First-principles data

Crystal & Symmetry & Case & Functional & Result \\
\hline
V$_6$IrAu & Pm$\bar{3}$, no. 200 & - & PBEsol & Poisson's ratio (Hill average) 0.301; longitudinal speed of sound in a polycrystal 5.952 km/s; transverse speed of sound in a polycrystal 3.176 km/s; elastic Debye temperature 443.2 K \\
IrNi3Se8 & P-3m1 & sheet, 1 layer & HSE06+D3(BJ) & theoretical band gap 0.00 eV \\
Sc$_4$InC$_2$S & P$\bar{6}$m2, no. 187 & neutral $\mathrm{N_{i}}$, 32-atom host supercell, chemical potentials taken from the elemental phases & r2SCAN & defect formation energy -0.40 eV \\
Ca$_4$Rh$_2$Zn$_3$ & C2/m, no. 12 & - & SG4 & density of states within about 0.2 eV of the Fermi level 0.528 states/eV per atom \\